First-principles data

Q: What does r2SCAN+rVV10 give for tin(II) bromide (space group C2/m) (remark: without LO-TO splitting)?
A: The highest-frequency Γ mode without LO–TO splitting is 166 cm⁻¹.

Q: What does evGW0@PBEsol give for AuLiS (space group Cmcm)?
A: The calculated minimum direct energy gap is 2.647 eV.

Task: estimate the Stillinger-Weber (force field) result for CdHgSe$_{4}$Zn$_{2}$ (space group P3m1) (shear strain of +6.75% between the [11$\bar{2}$0] and [1$\bar{1}$00] directions).
Answer: strain energy E$_{s}$ 10.64 meV atom⁻¹ and shearing stress 1.953 GPa

Q: What does PBEsol give for Li2PbI4 (space group C2/m)?
A: The frequency of the lowest Γ-point optical mode (negative values denote imaginary frequencies) is 19.18 cm⁻¹, the average electronic part of the relative permittivity is 4.821 and the polarization-averaged long-wavelength refractive index is 2.196.